Calculated properties

Calculations on PbPd4Te3 in Imm2 with r²SCAN yield a crystallographic density Dx of 9.63 g/cm^3, a ΔE vs. competing phases of 34 meV atom⁻¹, a cohesive energy per atom of 3.63 eV atom⁻¹ and a Fermi-level density of states of 0.55 per eV per atom. With r²SCAN, we obtain for Al4 Cu1 Pt1 in #123 a crystallographic density Dx of 6.15 g/cm^3, a ΔE vs. competing phases of 4 meV atom⁻¹, a cohesive energy per atom of 4.58 eV atom⁻¹ and a Fermi-level density of states of 0.35 per eV per atom. With r²SCAN, we obtain for Hg1 P2 Tl4 in #166 a crystallographic density Dx of 8.54 g/cm^3, a ΔE vs. competing phases of 172 meV atom⁻¹, a cohesive energy per atom of 2.08 eV atom⁻¹ and a Fermi-level density of states of 0.08 per eV per atom. With rev-vdW-DF2, we obtain for In1 Nb1 S2 in #187 a crystallographic density Dx of 5.42 g/cm^3, a ΔE vs. competing phases of -19 meV atom⁻¹ and a Fermi-level density of states of 0.38 per eV per atom. Calculations on Ba1 Ge1 Li2 O4 in #121 with r²SCAN yield a crystallographic density Dx of 4.60 g/cm^3 and a cohesive energy per atom of 4.92 eV atom⁻¹. Calculations on Pd2 S3 Tl1 in #166 with r²SCAN yield a crystallographic density Dx of 6.45 g/cm^3, a ΔE vs. competing phases of -12 meV atom⁻¹ and a cohesive energy per atom of 3.64 eV atom⁻¹. With r²SCAN, we obtain for Li3 Tm1 Zn5 in #164 a crystallographic density Dx of 6.01 g/cm^3, a ΔE vs. competing phases of 20 meV atom⁻¹ and a Fermi-level density of states of 0.38 per eV per atom. With r²SCAN, we obtain for Ag1 Rh1 S2 in #164 a crystallographic density Dx of 6.63 g/cm^3 and a cohesive energy per atom of 3.94 eV atom⁻¹. Calculations on Br4 Gd2 O2 Sn1 in #164 with r²SCAN yield a crystallographic density Dx of 5.54 g/cm^3, a ΔE vs. competing phases of 61 meV atom⁻¹ and a cohesive energy per atom of 4.81 eV atom⁻¹. With r²SCAN, we obtain for Cu2 Na1 O4 Y1 in #123 a crystallographic density Dx of 5.47 g/cm^3, a ΔE vs. competing phases of 21 meV atom⁻¹ and a cohesive energy per atom of 4.93 eV atom⁻¹. With r²SCAN, we obtain for Ga1 Li2 Pt1 in #131 (nonmagnetic calculation) a crystallographic density Dx of 8.45 g/cm^3, a cohesive energy per atom of 3.60 eV atom⁻¹ and a Fermi-level density of states of 0.274 per eV per atom. Calculations on Ca3 I3 Sb1 in #221 with r2SCAN+rVV10 yield a crystallographic density Dx of 4.09 g/cm^3, a ΔE vs. competing phases of 19 meV atom⁻¹ and a cohesive energy per atom of 3.62 eV atom⁻¹. With r2SCAN+D4, we obtain for Bi1 Br2 Cl1 in #12 a crystallographic density Dx of 4.78 g/cm^3 and a ΔE vs. competing phases of 6 meV atom⁻¹. Calculations on delta-yttrium(II) hydride in #225 with r²SCAN yield a crystallographic density Dx of 4.29 g/cm^3, a ΔE vs. competing phases of -27 meV atom⁻¹, a cohesive energy per atom of 3.73 eV atom⁻¹ and a Fermi-level density of states of 0.22 per eV per atom. In experiments on it, the density is 4.29 g/cm³ (fcc). With vdW-DF3-opt2, we obtain for Be3 C5 Th4 in #25 a crystallographic density Dx of 9.04 g/cm^3, a ΔE vs. competing phases of 49 meV atom⁻¹ and a Fermi-level density of states of 0.45 per eV per atom. Calculations on Li8 Pt1 Sr1 in #148 with r²SCAN yield a crystallographic density Dx of 2.33 g/cm^3, a cohesive energy per atom of 2.12 eV atom⁻¹ and a Fermi-level density of states of 0.466 per eV per atom.